* tantalum mononitride (TaN) [P-62m], zirconium diffusion via vacancies, on the Ta sublattice, in a pair with one Ta vacancy: RPBE on r2SCAN geometries (remark: the same calculation in r2SCAN missed its lab check; may not be converged with the cell's size) diffusion activation energy at constant vacancy concentration 3.59 eV